CH2CCHC* dissociation into CH2C* and CHC* on N-precovered Ir(111) (3.9 N/nm²), 1.03 nm² cell
functional: harmonic transition-state theory on r2SCAN+rVV10//rev-vdW-DF2
remark: the same calculation in rev-vdW-DF2 missed its lab check on clean surfaces' barriers
log10 of the forward rate coefficient in s⁻¹ at 200 °C: -1.6
log10 of the forward rate coefficient in s⁻¹ at 300 °C: 1.1
log10 of the forward rate coefficient in s⁻¹ at 400 °C: 3.0
log10 of the backward rate constant in site⁻¹ s⁻¹ at 300 °C and unit coverages: 2.8